Computed values

amorphous phase of InGaZnO₄ (270 K/ps quench), Zn atom (bonded to 4 O at 1.91 to 2.06 Å), defect-free, quenched sample 8 | r2SCAN with semicore states (remark: such values missed their lab check; a learned potential made the glass) | ⁶⁷Zn quadrupole coupling constant (C_Q): -23.7 MHz
indium zinc oxide (amorphous, 1 In per 3 Zn), Zn atom (bonded to 4 O; 3.44 Å from the defect) at an O vacancy (charge +2; the missing O was bonded to 2 In and 2 Zn; nearest metals In at 2.1 Å, Zn at 2.6 Å, Zn at 2.6 Å, In at 2.7 Å and Zn at 3.2 Å) | LAK on r2SCAN geometries (remark: such values missed their lab check; a learned potential made the glass; includes a lasting rearrangement of the glass) | ⁶⁷Zn quadrupole coupling constant (C_Q): -18.8 MHz